{"formula": "InGaZnO₄ (amorphous, quench rate = 3 K/ps)", "case": "O atom (bonded to 2 In and 1 Ga at 1.79 to 2.19 Å), defect-free, quenched sample 7", "xc": "r2SCAN with semicore states", "remark": "such values missed their lab check; a learned potential made the glass", "¹⁷O quadrupolar coupling constant C_Q [MHz]": 4.84}